{"formula": "Tm-substituted polar orthorhombic Hf₀.₅Zr₀.₅O₂ with Tm on 12.5% of cation sites and 3.12% of the O sites vacant to compensate it", "case": "stress-free, one quasi-random Hf14Zr14Tm4O62 cell", "xc": "r2SCAN+rVV10", "crystal volume per cation-sublattice site [Å^3]": 34.07, "average polar distortion amplitude per anion, measured from the fluorite positions [Å]": 0.235}
{"formula": "SiH₂I₂* → SiH₂I* + I* on tetragonal WSi₂(112), Si-terminated, 9.6 CO nm⁻² precoverage", "case": "1.24 nm² cell", "xc": "rev-vdW-DF2", "remark": "not checked against measurements; the surface itself rearranges; the layer rearranges into a lower form than its reference; an adsorbed state may be short-lived; the layer has a lower arrangement that the search missed; the search may have missed a lower arrangement of the layer; may include a further rebuilding of the surface; the layer is metastable", "ΔE_r (each adsorbed species calculated separately) [eV]": -1.57}